Calculated properties

HfSiO4 (hafnium orthosilicate) (No. 141), La_Hf-La_Hf pair, charge 0, spin 1, about C1 symmetry, nucleus: Hf with 8 O at 2.03 to 2.30 Å, 2.09 Å from the atom with the most spin | r²SCAN on HSE06 geometries (remark: the defect's images may have set the spin's place) | net spin on the atom (in its Voronoi cell): -0.011 electrons
amorphous oxide with a metal composition of In:Ga:Zn = 2:3:1, O atom (bonded to 3 In and 1 Ga at 2.07 to 2.13 Å), non-defective cell, melt-quench realization 6 | LAK on r²SCAN geometries (remark: such values missed their lab check; a learned potential made the glass) | quadrupole coupling C_Q of ¹⁷O: -2.29 MHz